{"compound": "bare GaN (10-10) substrate", "system": "surface Ga atom (bonded to 3 N, and to N of the adsorbate; level with the adsorbate-free surface's top heavy atom; Ga-N 1.86 to 2.00 Å, Ga-adsorbate N 2.15 Å) beside the adsorbed product of the step NH3 → NH2* + H* (NH3 dissociates at a bond to H), adsorbed at a surface density of 1.01 × 10¹⁴ per cm²", "method": "r2SCAN on r2SCAN+rVV10 geometries", "remark": "the product may have lower forms", "initial-state Bader charge of Ga (no core hole) [e]": 1.60, "atoms-in-molecules (AIM) charge on Ga with the core vacancy present and its charge counted [e]": 1.88}
{"compound": "zinc-blende GaSb", "space_group": "F-43m", "system": "vacancy of Sb, charge +1", "method": "r2SCAN meta-GGA", "Ga Bader charge averaged over 2 atoms located 2.1 Å from the center of the defect [e]": 0.21, "Bader effective charge of an individual Ga atom at a distance of 3.1 Å from the defect center [e]": 0.29, "Bader effective charge of an individual Ga atom at a distance of 3.2 Å from the defect center [e]": 0.31, "Sb Bader charge averaged over 2 atoms located 4.0 Å from the center of the defect [e]": -0.28, "Sb Bader charge averaged over 4 atoms located 4.3 Å from the center of the defect [e]": -0.32, "Sb Bader charge averaged over 6 atoms located 4.4 Å from the center of the defect [e]": -0.31}
{"compound": "interstitially incorporated Ga in amorphous Al3O3N", "system": "charge state +3, averaged over the lowest-energy site in each cell", "method": "r2SCAN meta-GGA", "remark": "a learned potential made the glass", "Bader effective charge of Ga, positive for electron loss [e]": 1.86, "total spin moment of the cell [μ_B]": 0.0}
{"compound": "NbN", "space_group": "P-6m2", "system": "interstitial Ga (Ga_i) diffusion", "method": "r2SCAN meta-GGA", "Bader charge of Ga in the lowest-energy configuration [e]": 0.37, "μ(Ga) in the lowest-energy state [μ_B]": 0, "relaxation volume in the lowest-energy state [Å³]": 17.5, "shortest Ga-N distance in the lowest-energy state [Å]": 1.87, "shortest Ga-Nb distance in the lowest-energy state [Å]": 2.39}